Calculated properties

Within hybrid DFT (HSE06), Be on B's site next to a vacancy of N in BN in F-43m (charge -1, spin 1/2, about Cs symmetry, nucleus: B with 3 N at 1.54 to 1.57 Å, with the most spin) (remark: in a test radical the isotropic part was over 25% off the all-electron value) is found to have an a$_{iso}$(¹¹B) of 293 MHz and an axial part b of the boron-11 hyperfine tensor (where A∥ = a + 2b) of 36.5 MHz. Within r²SCAN on HSE06 geometries, the point defect Sn$_{As}$ in ZB gallium arsenide (charge 0, spin 1/2, about C1 symmetry, nucleus: As with 4 Ga at 2.45 to 2.47 Å, 4.05 Å from the atom with the most spin) (remark: probably depends on the cell's size; sensitive to the k-mesh; the isotropic part lacks core polarization; in a test radical the isotropic part was over 25% off the all-electron value) is found to have an isotropic hyperfine coupling to arsenic-75 of 22.4 MHz and a ⁷⁵As anisotropic HFCC (A∥ − A$_{iso}$)/2 of 20.0 MHz. Within r²SCAN+rVV10, the reaction H2O(g) → OH* + H* (dissociative adsorption; OH goes to the In atom and H to the P atom) at two top atoms that face each other across a trough (bare In and bare P) on clean (110) surface of InP (lateral cell size 1.47 nm²) is found to have a ZPE(TS) − ZPE(adsorbed reactants) of -0.17 eV, a zero-point vibrational energy (ZPVE) correction to the transition state energy with respect to the isolated reactants of -0.08 eV, a ΔZPE of adsorption prior to reaction of 0.09 eV and a zero-point correction to the energy of reaction, from isolated reactants to the product of -0.02 eV. The silver impurity atom on the (111) facet of iridium (Ir) in Fm-3m, No. 225 (Ag adatom attached to the close-packed B-type step (triangular microfacet) of unreconstructed vicinal (332), terrace width 12.5 Å, one Ag per 8.1 Å of step) was studied in DFT (PBEsol), where its z − z(unrelaxed step edge) equals 0.02 Å, its lateral offset from the unrelaxed step edge toward the lower terrace equals 2.31 Å and its shortest Ag-Ir interatomic distance equals 2.71 Å. Within DFT (r2SCAN), Nb on Si's site at the Si core of the Lomer edge dislocation in SiC in F-43m (Burgers vector 1/2⟨110⟩, line along ⟨110⟩, glide plane (001), core structure: 5/7 ring, one defect per 12.3 Å of line) (remark: not checked against measurements; the crystal between the cell's cores is strongly sheared) is found to have a charge transition level ε(+1/0) at the dislocation core, relative to the bulk VBM of 1.41 eV. Within DFT (PBEsol), a 3-atom Nb cluster on bare β-Mo2N(001) (lowest flat-lying form) is found to have a closest Nb···Nb contact within the cluster of 2.51 Å, a shortest distance to a surface N atom of 2.00 Å, an overall charge state of the cluster from Bader charge analysis of 0.86 e, a net spin magnetization of the cluster by Hirshfeld partitioning of 0.0 μ_B and an E$_{adh}$ (vs. isolated cluster at its as-adsorbed geometry, positive if bound) of 11.46 eV. The point defect B$_{i}$ in GeAsSe in Pnna, No. 52 (optimal growth conditions for doping, B at -0.22 eV on a chemical-potential scale where the pure element is 0) was studied in r²SCAN+rVV10 with HSE06 band edges (remark: a lower state may be missing; not checked against measurements), where its defect formation energy ΔH$_{D}$,q (q = 0, E$_{F}$ = E$_{V}$) equals 2.37 eV, its defect formation energy ΔH$_{D}$,q (q = -2, E$_{F}$ = E$_{V}$) equals 5.68 eV and its defect formation energy ΔH$_{D}$,q (q = -3, E$_{F}$ = E$_{V}$) equals 7.67 eV. Within DFT (r2SCAN), an H atom (neighbours In at 1.88 Å (which has 4 O), In at 2.21 Å (5 O); nearest O at 2.50 and 2.65 Å) at an O vacancy holding two H (charge 0; as two H on metals; the missing O was bonded to 4 In; nearest metals In at 2.2 Å, In at 2.2 Å, In at 2.3 Å, In at 2.4 Å and Ga at 3.7 Å) in In-Ga-O in the amorphous phase (In:Ga at. ratio 2:1) (remark: such values missed their lab check, which had only other elements; a learned potential made the glass) is found to have a ²H quadrupole coupling C_Q (eQV_zz/h) of 0.035 MHz and an EFG asymmetry parameter η of 0.45. Vacancy-assisted Zn migration in niobium monocarbide (NbC) in Fm-3m, No. 225 (C-site species + V_C pair, chemical-potential range cut off by elemental precipitation or spontaneous vacancies, stability against other compounds not imposed) was studied in DFT (r2SCAN) (remark: this method missed its lab check; diffusion in real samples may be far faster), where its activation energy for diffusion including vacancy formation in the niobium-rich limit equals 2.64 eV and its activation energy for diffusion including vacancy formation in the carbon-rich limit equals 2.70 eV. The point defect Ir$_{Zr}$ in m-zirconium dioxide (spin magnetic moments of 0 and 1 μB in charge states -1 and -2, respectively) was studied in HISS (remark: one charge is never the lowest (negative U)), where its mass-weighted displacement ΔQ between charge states -1 and -2 equals 14.77 amu^½ Å and its max. atomic displacement, -1/-2 equals 1.00 Å. A C atom (bonded to 3 H and Al, and to Si of the surface) of intact adsorbed AlMe2(OiPr) on beta-Si$_{3}$N$_{4}$ (0001) (clean surface) (adsorbed at an areal density of 0.67/nm²) was studied in r²SCAN ΔSCF on r²SCAN+rVV10 geometries (remark: not checked against measurements; the surface is metastable, as it has a lower form; at best metastable, as a reacted form is lower), where its ΔBE(C 1s) vs. C bonded to 3 H and Al in AlMe2(OiPr)(g) equals 1.62 eV, its initial-state part of the C 1s shift (relative to C bonded to 3 H and Al in gaseous AlMe2(OiPr)) equals 3.02 eV and its screening part of the C 1s XPS binding-energy shift relative to C bonded to 3 H and one Al in gas-phase DMAI equals -1.40 eV. Within hybrid DFT (HSE06), the point defect Ca$_{Y}$ in cubic yttria (at the Y site with 6 O neighbors (average distance 2.28 Å), spin moment 2 μB in the +1 charge state and 1 μB in the 0 charge state) (remark: the same atoms are lower as another defect; from an extrapolated curve; such values missed their lab check) is found to have a Franck–Condon energy E$_{FC}$ in final charge state +1, from the ground-state geometry of initial charge state 0 of 1.00 eV and a Huang-Rhys parameter for charge state +1, from the relaxed geometry of charge state 0 of 28. An ordered monolayer of the phosphonic acid C18H39O3P (R-PO(OH)2 → RPO3H* + H*, R = octadecyl, H* on a surface anion) on bare tetragonal SrTiO3(001), TiO2-ended (areal density 3.3 nm⁻², 1-molecule supercell) was studied in BEEF-vdW on rev-vdW-DF2 geometries (remark: this kind of calculation missed its lab check; such changes were mostly too negative), where its work function change upon coating (vacuum level shift, no band bending) equals -0.83 eV. An In atom (neighbours O at 2.09, 2.18, 2.27, 2.28 and 2.38 Å; H at 1.79 Å; nearest metal Zn at 2.95 Å; 1.79 Å from the defect) at an O vacancy with one H 3.0 Å away (charge -1; as H on metal; the missing O was bonded to 1 Ga and 2 Zn; the metals nearest to the vacant site are Ga at 1.6 Å, Zn at 1.7 Å, Zn at 2.0 Å, Zn at 3.0 Å and Zn at 3.2 Å) in In-Ga-Zn oxide (amorphous, 5:1:3 metal atomic ratio) was studied in DFT (r2SCAN) (remark: not checked against measurements; a learned potential made the glass; it may ionize in a larger cell; metals trap two of the electrons, and in HSE06 such forms are almost never as stable as charge +1; without the cell's charged background, about 0.2 eV higher per unit of positive charge; with the core hole its sign may differ), where its initial-state In 1s binding energy relative to the average for indium in the defect-free film equals -0.25 eV and its In 1s binding energy shift without final-state effects, relative to the same atom in the absence of the defect equals -0.34 eV. Within DFT (r2SCAN), the point defect Y$_{Si}$ in titanium disilicide (TiSi$_{2}$) in Fddd, No. 70 (remark: not checked against measurements) is found to have a dissolution energy of Y with elemental bulk Y and Si as reference states of 2.30 eV. Mg at the Σ19 (116)[1-10] symmetric tilt grain boundary in bcc Mo (one solute atom per 0.61 nm²) was studied in RPBE (remark: only its sign in r2SCAN was checked against measurements), where its change in ideal work of separation per segregant atom, Rice-Wang thermodynamic model, segregant at its most favourable site on either fracture surface (negative if embrittling) equals -1.15 eV. Ho-doped, O-deficient tetragonal ZrO$_{2}$ (P42/nmc) with Ho on 18.8% of cation sites and compensating vacancies on 4.69% of O sites (zero pressure, one Zr$_{26}$Ho$_{6}$O$_{61}$ SQS) was studied in r²SCAN+rVV10 (remark: this method missed its lab check; nearer to cubic than to tetragonal), where its ε$_{r}$^S (static, mean) equals 32.7, its minimum principal static dielectric constant (clamped, constant strain) equals 30.4, its middle principal static relative permittivity at fixed strain equals 33.4 and its largest principal static dielectric constant at fixed strain equals 34.4. the reactant complex of the gas-phase protolysis Ni(dmap)2 + N2H4 → Ni(NH2NH)(dmap) + Hdmap (singlet; Hdmap: 1-dimethylamino-2-propanol, dmap: 1-dimethylamino-2-propoxide) was studied in ωB97X-D3(BJ), where its r(H–O) for the bond made in the reaction equals 2.00 Å and its H-O MBO (bond formed on reaction) equals 0.08. interstitial H near the interface of SiO2 on the polar faces of Al0.25Ga0.75N (4.8 Å into the Al0.25Ga0.75N from interface 2, the N face, (000-1), of Al0.25Ga0.75N against SiO2, bonded to 1 N at charge +1, bonded to 3 Al at charge -1) was studied in hybrid DFT (HSE06) (remark: one site in one model), where its total spin magnetization in charge state 0 equals 1 μ_B, its q$_{IAO}$(H), charge state 0 equals 0.03 e and its highest Hirshfeld atomic spin density, on H, q = 0 equals 0.32 μ_B. Within r²SCAN + harmonic transition-state theory, a Ge dangling bond backed by two Si and one Ge near the interface of SiO$_{2}$ on relaxed Si$_{0.25}$Ge$_{0.75}$(001) (1.4 Å into the Si0.25Ge0.75 from interface 1, total charge +1, reaction: Ge-H → bare Ge + H in a nearby bond) (remark: one path at one site in one model; only H's modes are counted; no tunnelling; the same calculation in HSE06 missed its lab check) is found to have a k$_{r}$,H/k$_{r}$,D at 125 °C of 1.7 and a k$_{r}$,H/k$_{r}$,D at 400 °C of 1.5. Within r²SCAN+rVV10, atomic selenium (one atom) on free-standing pristine ML 1H-WSe$_{2}$ (remark: r2SCAN+rVV10 missed the one such barrier measured; bonds of the sheet break open; new bonds form within the sheet; the top is a crossing of two spin states, not a saddle; changing places with one of the sheet's atoms may be far easier) is found to have a transition-state energy for permeation relative to the free atom of 4.26 eV. The Sc$_{Hf}$–Sr$_{Hf}$ center in ordered Hf$_{0.5}$Zr$_{0.5}$O$_{2}$ in Pc, No. 7 (polar orthorhombic phase, Hf and Zr in alternate (001) planes, charge 0, spin 1/2, about C1 symmetry, nucleus: Zr with 7 O at 2.02 to 2.32 Å, 2.12 Å from the atom with the most spin) was studied in r²SCAN on HSE06 geometries (remark: a lower, rearranged state exists), where its C$_{Q}$(⁹¹Zr) equals -22.6 MHz and its Voronoi spin population of the atom equals -0.011 electrons. The point defect Cr$_{Al}$ in alpha-aluminum oxide in R-3c, No. 167 (charge +1, spin 1, about C1 symmetry, nucleus: Al with 6 O at 1.83 to 2.01 Å, 2.83 Å from the atom with the most spin, mean of 2 alike) was studied in hybrid DFT (HSE06), where its Voronoi spin population of the atom equals 0.002 electrons and its PAW-sphere s spin population of the atom equals 0.001 electrons. the reaction PH2* → PH* + H* on Al/Ru-terminated RuAl(110) was studied in harmonic transition-state theory on rev-vdW-DF2 (remark: this method missed its lab check on barriers; the saddle is mainly another motion than the bond's breaking), where its log10 of the forward rate constant in s⁻¹ at 200 °C equals 9.1, its log10 of the forward rate constant in s⁻¹ at 300 °C equals 9.8, its log10 of the forward rate constant in s⁻¹ at 400 °C equals 10.3 and its log10 k$_{b}$ (s⁻¹ per site, unit coverages) at 300 °C equals 5.9. Within optB88-vdW on rev-vdW-DF2 geometries, an ordered monolayer of the thiol C4H10S (R-SH → RS* + ½ H2, R = butyl) on adsorbate-free Re(0001) surface (areal density 3.81 nm⁻², 1-molecule supercell) (remark: not checked against measurements; noisy by about 0.05 eV) is found to have a work function of the bare surface of 5.26 eV. the surface reaction N$_{2}$O* → NO* + N* on the (111) face of rhodium at an initial methylcyclopentadienyl (MeCp) coverage of 1.9 nm⁻² (lateral cell area: 1.57 nm²) was studied in r²SCAN+rVV10//rev-vdW-DF2 (remark: not checked against measurements; the slab's lower magnetic state isn't used), where its reaction energy E$_{rxn}$, non-interacting separate adsorbates equals -1.87 eV. acetylacetone (enol) adsorbed on GaN(0001), with H on three in four of the top Ga atoms (intact molecule, surface coverage 0.95 nm^-2) was studied in r²SCAN+rVV10 (remark: not checked against measurements; the slab has an unscreened polarization field; at best metastable, as a reacted form is lower in r2SCAN+rVV10; a bond of the surface opens), where its adsorption energy E$_{ads}$ (negative = exothermic) equals -1.79 eV. thermal ALD of NiSi on Ni/Si-terminated NiSi(111) from NiCp2, then SiH4, then H2 (doses: 10 Pa for 2 s then 100 Pa for 10 s then 100 Pa for 10 s, with 5 s purges) was studied in a mean-field microkinetic model on optB88-vdW//rev-vdW-DF2 (worse than guessing on published processes) (remark: this model missed its lab check; the model has no sink for the precursor's carbon, so any that stays limits growth; no growth of NiSi, with solid SiC favoured; that may be false, as this functional puts deposition too far uphill), where its net GPC (Ni, 200 °C) equals 0.00 atoms/nm² and its net GPC (Si, 200 °C) equals 0.00 atoms/nm². crystalline BP (F-43m) containing 6.25 Ge_P impurities per hundred P sites (2.7×10²¹ cm⁻³) (neutral dopants arranged periodically, fixed undoped r2SCAN cell, without spin-orbit interaction) was studied in DFT (r2SCAN) (remark: not checked against measurements; the Fermi level is uncertain), where its hole Fermi energy measured down from the top of the valence band equals 0.487 eV and its conduction band minimum relative to the Fermi level equals 1.739 eV. Within r²SCAN+rVV10, the band of the umbrella of CH3 bonded to three Ru (one mode per cell) at the reacting site after the step AlMe3 → AlMe2* + Me* on Ru(0001) covered by a quarter monolayer of hcp-hollow O in a (2×2) structure (A$_{cell}$ = 1.0 nm²) (remark: not checked against measurements; the product may have lower forms) is found to have an I$_{IR}$ per cell (E ⊥ surface) of 6.7 km/mol. Within HSE06 + one-dimensional multiphonon theory, the point defect H$_{i}$ in zircon (ZrSiO$_{4}$) (spin magnetic moments of 0 and 1 μB in charge states +1 and 0, respectively) (remark: one charge is never the lowest (negative U); from an extrapolated curve; near or past the s-wave limit, so it only shows fast capture; such values missed their lab check badly, and real capture can be far faster) is found to have a direct MPE electron capture cross section at 300 K (initial charge +1) of 6.4e-14 cm², a direct MPE electron capture cross section at 150 K (initial charge +1) of 1.4e-13 cm², a direct MPE electron capture cross section at 450 K (initial charge +1) of 3.9e-14 cm², a C$_{n}$ (300 K, direct multiphonon capture, defect charge q = +1 before capture) of 3.6e-07 cm³/s and an activation energy of the electron capture cross-section near 300 K, charge state +1 of -0.03 eV. Mo on In's site next to interstitial O in bixbyite In2O3 in Ia-3 (charge +3, on the In site with 6 O at 2.13 to 2.23 Å, atom: O with 1 O at 1.46 Å, 1 Mo at 2.01 Å and 1 In at 2.23 Å, part of the defect) was studied in r²SCAN ΔSCF (remark: such values missed their lab check), where its ΔBE(O 1s) vs. defect-free bulk equals 3.84 eV, its O 1s initial-state CLS vs. defect-free bulk equals 3.71 eV and its core-hole screening component of the oxygen 1s XPS chemical shift vs. the defect-free crystal equals 0.13 eV.